Simulation summary

HgTl2Pb2 [I4/mmm] was studied in DFT (r2SCAN), where its hyperbolic window width equals 0.00 eV and its avg. Im ε_inter for λ from 800 to 2500 nm equals 44.
BiSnIrO6 [P-31c] was studied in DFT (r2SCAN), where its average Bader volume per Bi atom equals 17.9 Å3, its average Bader volume per Sn atom equals 10.2 Å3, its average Bader volume per Ir atom equals 11.5 Å3 and its average Bader volume per O atom equals 13.4 Å3.
Within DFT (r2SCAN), Ba2Cu(PO4)2 [C2/m] is found to have an elastic modulus c11 of 115 GPa, an elastic modulus c12 of 50.6 GPa, an elastic modulus c13 of 39.4 GPa, an elastic modulus c22 of 175 GPa, an elastic modulus c23 of 27.9 GPa and an elastic modulus c33 of 99.7 GPa.
Mn4SiO4(TeO3)Br2 [P21/m] was studied in r2SCAN+U+rVV10 shifted to the HSE06 gap, where its refractive index in the long-wavelength limit equals 1.98, its ε∞ equals 3.90, its index of refraction n for 589 nm light equals 2.03, its zero-frequency electronic birefringence Δn(0) equals 0.117, its birefringence Δn at 589 nm equals 0.136 and its νd equals 24.
HfNbP [Pnma] was studied in DFT (r2SCAN), where its worst-axis ρ0λ equals 23.8 ×10⁻¹⁶ Ω m².
Y3SnSe2 [Immm] was studied in r2SCAN+rVV10 (remark: metallic, and in good metals electrons carry most of the heat), where its B/G ratio equals 1.60, its longitudinal wave velocity equals 4.78 km s⁻¹, its transverse acoustic velocity equals 2.79 km s⁻¹, its average elastic wave velocity vm equals 3.09 km s⁻¹, its T_Debye equals 311 K and its lower limit of lattice thermal conductivity equals 0.66 W m-1 K-1.
Within DFT (r2SCAN), Ba2MoO5 [P1] is found to have a formation energy from the elements of -2.7 eV atom⁻¹.
Within DFT (r2SCAN), Ba2TbNbO6 [I4/m] is found to have a shortest Nb–O distance of 2.00 Å, a shortest Tb–O distance of 2.26 Å and a shortest Ba–O distance of 2.82 Å.
Within DFT (r2SCAN), RhPtGe2 [Pmc21] is found to have a worst-axis ρ0λ of 49.7 ×10⁻¹⁶ Ω m².
Within r2SCAN+rVV10, C26H20Eu2N4O18 [P-1] is found to have a mean atomic volume of 10 Å3/atom.
Na5Os3O12 [P31m] was studied in DFT (r2SCAN), where its shortest Os–O distance equals 1.78 Å and its shortest Na–O distance equals 2.34 Å.
Within DFT (r2SCAN), TbMoO4F [P21/c] is found to have a mean atomic volume of 14 Å3/atom.
PdPt3Si2 [Pmc21] was studied in DFT (r2SCAN), where its C_abs/V of a small sphere in water (400–700 nm) equals 14 μm²/μm³ and its C_abs/V of a small sphere in water (700–1350 nm) equals 4.0 μm²/μm³.
FeV4O12 [P1] was studied in r2SCAN+U, where its electron effective mass at 6° from the a axis equals 35 m_0.
Within DFT (r2SCAN), BaMg6Cd2 [P4/mmm] is found to have an ωp of 5.30 eV, an rms Fermi velocity ⟨v_F²⟩^(1/2) of 8.02 ×10⁵ m/s, a figure of merit ρ0λ of 14.6 ×10⁻¹⁶ Ω m², a minimum plasma energy ħω_p of 4.23 eV, a maximum Drude plasma frequency of 5.77 eV and a ρλ product along the best axis of 12.2 ×10⁻¹⁶ Ω m².
NaLi3Pb2O6 [C2/m] was studied in hybrid DFT (HSE06), where its calculated bandgap equals 2.9 eV.
Within DFT (r2SCAN), Sc4Pd4Pt5 [I4/m] is found to have a C_abs/V of a small sphere in water (400–700 nm) of 13 μm²/μm³ and a C_abs/V of a small sphere in water (700–1350 nm) of 5.2 μm²/μm³.
LaYSb [I4/mmm] was studied in r2SCAN+rVV10, where its total magnetic moment per atom equals 0.5 μ_B/atom.
Within r2SCAN+rVV10, CaBiCuSe3 [P21/m] is found to have an electric field gradient (EFG) Vzz at calcium nuclei of -0.64 ×10²¹ V/m², a quadrupole asymmetry parameter for calcium of 0.95, a magnitude of CQ(Ca) of 0.629 MHz, a highest NQR transition frequency for Ca of 0.122 MHz, an electric field gradient (EFG) Vzz at bismuth nuclei of -13.2 ×10²¹ V/m² and a quadrupole asymmetry parameter for bismuth of 0.40.
Ba2Pd3Sn5 [Ibam] was studied in DFT (r2SCAN), where its average Bader volume per Ba atom equals 26.6 Å3, its average Bader volume per Pd atom equals 24.1 Å3 and its average Bader volume per Sn atom equals 26.0 Å3.
BaIn2O4 [Fd-3m] was studied in DFT (r2SCAN), where its CBM effective mass equals 0.32 m_0.
Within DFT (r2SCAN), CuTi2Se4 [C2/m] is found to have a bulk modulus under hydrostatic loading of 67.1 GPa.
Within r2SCAN+U, Tl2PuCl6 [P21/c] is found to have a ΔE_hull of 0.0 meV per atom and a ρ of 4.93 g/cm^3.
Within hybrid DFT (HSE06), BiCrO3 (bismuth chromite) [R-3c] is found to have a calculated bandgap of 2.6 eV. Measurements on BiCrO3 (C2/c) find a band gap of 2.7 eV (approximate value).
AgVICl6 [P1] was studied in r2SCAN+rVV10, where its ΔE_hull equals 39 meV per atom, its cohesive energy per atom equals 2.92 eV atom⁻¹, its ρ equals 3.41 g/cm^3 and its ΔEf with SOC equals -0.983 eV atom⁻¹.
YbCu3Mn4O12 [Im-3] was studied in r2SCAN+U, where its ε′(633 nm) equals 6.9 and its optical dielectric constant (imaginary part, 633 nm) equals 5.0.
Ag3SiCl2F6 [C2/m] was studied in DFT (r2SCAN), where its electric field gradient (EFG) Vzz at silicon nuclei equals -1.18 ×10²¹ V/m², its quadrupole asymmetry parameter for silicon equals 0.31, its electric field gradient (EFG) Vzz at chlorine nuclei equals 13.3 ×10²¹ V/m², its quadrupole asymmetry parameter for chlorine equals 0.11, its magnitude of CQ(Cl) equals 26.3 MHz and its highest NQR transition frequency for Cl equals 13.2 MHz.
EuMg2As2 [P-3m1] was studied in hybrid DFT (HSE06), where its calculated bandgap equals 1.0 eV.
MoCrMnGa [F-43m] was studied in DFT (r2SCAN), where its shortest Cr–Ga distance equals 2.66 Å, its shortest Mo–Cr distance equals 2.66 Å and its shortest Mo–Mn distance equals 2.66 Å.
Within r2SCAN+rVV10, anti-Ruddlesden-Popper Sr4P2O [I4/mmm] is found to have a mean atomic volume of 26 Å3/atom.
Sr4CuIn3 [Pmm2] was studied in DFT (r2SCAN), where its elastic modulus c44 equals 12.6 GPa, its elastic modulus c55 equals 15.5 GPa and its elastic modulus c66 equals 22.8 GPa.
Li2SmSbSe4 [P2/m] was studied in DFT (r2SCAN), where its electron DOS effective mass equals 0.60 m_0, its conduction band effective density of states Nc at room temperature equals 1.2e+19 per cm³, its CB1–CB2 separation equals 0.58 eV, its hole effective mass equals 0.32 m_0, its hole DOS mass mdh equals 0.39 m_0 and its effective DOS Nv (T = 300 K) equals 6.1e+18 per cm³.